First-principles data

crystal  space group  functional  remark  bulk modulus B0 [GPa]
Mo2WTaS8  #156  GFN1-xTB (tight binding)  doubtful: it relaxed to a cell whose proportions differ from the given one's by over 8%  58
Nb2S5  Pbam  PET-MAD-S 1.6 (machine-learned potential)  -  16
PtSnS3Se  #46  SevenNet-0 (machine-learned potential)  -  26
ordered AlP0.5As0.5  #160  MACE-MPA-0 (machine-learned potential)  -  91